{"formula": "AgNiPd6", "sg": "P4/mmm, #123", "xc": "MACE-MPA-0 (machine-learned potential)", "elastic stiffness c44 [GPa]": 73.88, "ν_H": 0.350, "v_L (polycrystal) [km s⁻¹]": 4.295, "polycrystalline shear wave velocity [km s⁻¹]": 2.064, "Debye temperature Θ_D from the average sound velocity [K]": 278.5}
{"formula": "Hf2OZr", "sg": "Cc, #9", "case": "+0.5% biaxial strain parallel to (001)", "xc": "PBEsol", "density of states within about 0.2 eV of the Fermi energy [states/eV per atom]": 0.355, "strain-induced change in total energy [meV/atom]": 0.736, "half-trace of the in-plane stress tensor (compression negative) [GPa]": 1.380}